Crystal	Space group	System	Functional	Result
LiTaIrAl	F-43m	-	HISS	conduction-band effective mass 0.36 m_e
monoclinic PtNi₂Ag₃O₆	C2/m	(010) slab, thickness t = 4.5 Å	r2SCAN	electron work function 5.18 eV